Calculated properties

The reaction [C4H9S]* + MoCl5 → Cl* + [C4H9S]MoCl4 at a full inhibitor layer of butanethiol (bound by BuSH → C4H9S* + H*; 0.8 per nm²) on bare amorphous HfO2 (1.19 nm² cell) was studied in r2SCAN+rVV10 (remark: one patch of a glass that a learned potential made), where its TS bond length of the reacting Mo–S pair equals 2.35 angstrom, its TS bond length of the reacting Cl–Hf pair equals 3.44 angstrom, its TS bond length of the reacting Mo–Cl pair equals 2.39 angstrom and its TS bond length of the reacting S–Hf pair equals 3.43 angstrom.

The reaction [C4H9S]* + MoO2Cl2 → Cl* + [C4H9S]MoO2Cl at a full inhibitor layer of butanethiol (bound by BuSH → C4H9S* + H*; 0.7 per nm²) on dried a-SiO<sub>2</sub> with strained, exposed Si sites and 1.4 free OH/nm² (1.45 nm² surface unit cell) was studied in r2SCAN+rVV10 (remark: one patch of a glass that a learned potential made; the slab has a lower form), where its TS bond length of the reacting Mo–S pair equals 2.37 angstrom, its TS bond length of the reacting Cl–Si pair equals 2.22 angstrom, its TS bond length of the reacting Mo–Cl pair equals 2.81 angstrom and its TS bond length of the reacting S–Si pair equals 2.70 angstrom.